Crystal, Space group, Functional, Result
LaCrSe3, Pnma, r2SCAN meta-GGA, free path beyond which half of the heat is carried at 300 K by the Boltzmann equation in r2SCAN 19.9 nm; share of the heat-carrying phonons' scattering that is by four-phonon collisions at 300 K by the Boltzmann equation in r2SCAN 7.0 %
8H hexagonal perovskite Ba2CrTaO6, -, r2SCAN meta-GGA, free path beyond which half of the heat is carried at 300 K by the Boltzmann equation in r2SCAN 56.9 nm; share of the heat-carrying phonons' scattering that is by four-phonon collisions at 300 K by the Boltzmann equation in r2SCAN 4.9 %
lanthanum gallium hydride (LaGa2H2), No. 164, r2SCAN meta-GGA, free path beyond which half of the heat is carried at 300 K by the Boltzmann equation in r2SCAN 37.6 nm; share of the heat-carrying phonons' scattering that is by four-phonon collisions at 300 K by the Boltzmann equation in r2SCAN 10.1 %
Y2Sc2Tl2O, I4/mmm, r2SCAN meta-GGA, free path beyond which half of the heat is carried at 300 K by the Boltzmann equation in r2SCAN 65.2 nm; share of the heat-carrying phonons' scattering that is by four-phonon collisions at 300 K by the Boltzmann equation in r2SCAN 8.3 %
zirconium fluoride (ZrF4), No. 84, r2SCAN meta-GGA, free path beyond which half of the heat is carried at 300 K by the Boltzmann equation in r2SCAN 22.2 nm; mean lattice thermal conductivity with one isotope of each element at 300 K by the Boltzmann equation in r2SCAN 4.64 W/(m K); share of the heat-carrying phonons' scattering that is by four-phonon collisions at 300 K by the Boltzmann equation in r2SCAN 6.3 %
Sr3Ta4O12, Im-3, r2SCAN meta-GGA, free path beyond which half of the heat is carried at 300 K by the Boltzmann equation in r2SCAN 6.0 nm; share of the heat-carrying phonons' scattering that is by four-phonon collisions at 300 K by the Boltzmann equation in r2SCAN 11.6 %
yttrium cobalt oxide (Y3CoO6), No. 36, r2SCAN meta-GGA, free path beyond which half of the heat is carried at 300 K by the Boltzmann equation in r2SCAN 33.2 nm; share of the heat-carrying phonons' scattering that is by four-phonon collisions at 300 K by the Boltzmann equation in r2SCAN 5.5 %
copper gallium telluride (Cu3GaTe4), No. 31, r2SCAN+rVV10, free path beyond which half of the heat is carried at 300 K by the Boltzmann equation in r2SCAN 107.4 nm; share of the heat-carrying phonons' scattering that is by four-phonon collisions at 300 K by the Boltzmann equation in r2SCAN 19.7 %
Cu2HgGeTe3S, Cm, r2SCAN+rVV10, free path beyond which half of the heat is carried at 300 K by the Boltzmann equation in r2SCAN 78.8 nm; share of the heat-carrying phonons' scattering that is by four-phonon collisions at 300 K by the Boltzmann equation in r2SCAN 19.6 %
copper molybdenum oxide (Cu4Mo5O17), No. 2, r2SCAN meta-GGA, free path beyond which half of the heat is carried at 300 K by the Boltzmann equation in r2SCAN 27.0 nm; share of the heat-carrying phonons' scattering that is by four-phonon collisions at 300 K by the Boltzmann equation in r2SCAN 13.3 %
1T-ZrTe2, P-3m1, r2SCAN+rVV10, free path beyond which half of the heat is carried at 300 K by the Boltzmann equation in r2SCAN 44.2 nm; share of the heat-carrying phonons' scattering that is by four-phonon collisions at 300 K by the Boltzmann equation in r2SCAN 5.0 %
InAsTe3, No. 11, r2SCAN+rVV10, free path beyond which half of the heat is carried at 300 K by the Boltzmann equation in r2SCAN 20.9 nm; share of the heat-carrying phonons' scattering that is by four-phonon collisions at 300 K by the Boltzmann equation in r2SCAN 6.5 %; rise in the lattice thermal conductivity in r2SCAN with dispersion forces at 300 K with one isotope of each element 0.2 %
AgCuHgGeTe4, No. 82, r2SCAN+rVV10, free path beyond which half of the heat is carried at 300 K by the Boltzmann equation in r2SCAN 78.1 nm; share of the heat-carrying phonons' scattering that is by four-phonon collisions at 300 K by the Boltzmann equation in r2SCAN 24.9 %
sodium zinc rhodium oxide (Na2ZnRhO4), No. 10, r2SCAN meta-GGA, free path beyond which half of the heat is carried at 300 K by the Boltzmann equation in r2SCAN 16.1 nm; share of the heat-carrying phonons' scattering that is by four-phonon collisions at 300 K by the Boltzmann equation in r2SCAN 8.5 %
cerium hafnium oxide (CeHf7O16), No. 2, r2SCAN meta-GGA, free path beyond which half of the heat is carried at 300 K by the Boltzmann equation in r2SCAN 32.1 nm; share of the heat-carrying phonons' scattering that is by four-phonon collisions at 300 K by the Boltzmann equation in r2SCAN 6.4 %
yttrium iridium oxide (Y6IrO12), No. 148, r2SCAN meta-GGA, free path beyond which half of the heat is carried at 300 K by the Boltzmann equation in r2SCAN 45.7 nm; share of the heat-carrying phonons' scattering that is by four-phonon collisions at 300 K by the Boltzmann equation in r2SCAN 6.8 %
cadmium manganese telluride (Cd4MnTe5), No. 82, r2SCAN meta-GGA, free path beyond which half of the heat is carried at 300 K by the Boltzmann equation in r2SCAN 239.9 nm; share of the heat-carrying phonons' scattering that is by four-phonon collisions at 300 K by the Boltzmann equation in r2SCAN 25.5 %; share of the lattice thermal conductivity in r2SCAN at 300 K that is left in grains of 50 nm 28.1 %
Mg2ScCr3S8, R-3m, r2SCAN+rVV10, free path beyond which half of the heat is carried at 300 K by the Boltzmann equation in r2SCAN 149.3 nm; share of the heat-carrying phonons' scattering that is by four-phonon collisions at 300 K by the Boltzmann equation in r2SCAN 5.0 %
HfAsSe, No. 71, r2SCAN meta-GGA, free path beyond which half of the heat is carried at 300 K by the Boltzmann equation in r2SCAN 36.7 nm; share of the heat-carrying phonons' scattering that is by four-phonon collisions at 300 K by the Boltzmann equation in r2SCAN 6.8 %
BiMnS2Cl, Pnma, r2SCAN meta-GGA, free path beyond which half of the heat is carried at 300 K by the Boltzmann equation in r2SCAN 17.3 nm; share of the heat-carrying phonons' scattering that is by four-phonon collisions at 300 K by the Boltzmann equation in r2SCAN 9.1 %
SnGeTe3, No. 162, r2SCAN+rVV10, free path beyond which half of the heat is carried at 300 K by the Boltzmann equation in r2SCAN 29.7 nm; share of the heat-carrying phonons' scattering that is by four-phonon collisions at 300 K by the Boltzmann equation in r2SCAN 6.9 %; rise in the lattice thermal conductivity in r2SCAN with dispersion forces at 300 K with one isotope of each element 1.2 %
calcium iron oxide (CaFeO4), No. 88, r2SCAN meta-GGA, free path beyond which half of the heat is carried at 300 K by the Boltzmann equation in r2SCAN 8.0 nm; share of the heat-carrying phonons' scattering that is by four-phonon collisions at 300 K by the Boltzmann equation in r2SCAN 9.4 %
LaGeH, No. 63, r2SCAN meta-GGA, free path beyond which half of the heat is carried at 300 K by the Boltzmann equation in r2SCAN 37.5 nm; share of the heat-carrying phonons' scattering that is by four-phonon collisions at 300 K by the Boltzmann equation in r2SCAN 8.5 %
Rb2InGe4As7, No. 8, r2SCAN+rVV10, free path beyond which half of the heat is carried at 300 K by the Boltzmann equation in r2SCAN 14.5 nm; share of the heat-carrying phonons' scattering that is by four-phonon collisions at 300 K by the Boltzmann equation in r2SCAN 12.0 %